## NbMoS3Se (P3m1, No. 156), pressurized to 6 GPa
r2SCAN+rVV10 results
D(E) averaged from about 0.2 eV below to about 0.2 eV above EF: 0.408 states/eV per atom